ScWN3 [Pnma]
functional: HSE
calculated Eg: 0.47 eV